First-principles data

DyRbO2 (No. 194) by HSE (remark: 4f moments left out) => magnetic moment 0.00 μB/atom
SnCdMo4B4 (No. 121) by r²SCAN => magnetic moment 0.00 μB/atom
Cu2CdSiTeSe3 (Cm) by r²SCAN => magnetic moment 0.00 μB/atom
PtNi6Sb (No. 225) by r²SCAN => magnetic moment 0.46 μB/atom
Ga4Bi3S4 (No. 149) by rev-vdW-DF2 => magnetic moment 0.00 μB/atom
ReBiO4 (No. 15) by r²SCAN => magnetic moment 0.00 μB/atom
V3Te3I (P3m1) by r²SCAN+D4 (remark: the magnetic order is undecided) => magnetic moment 0.00 μB/atom
La2O (P4/mmm) by r²SCAN => magnetic moment 0.00 μB/atom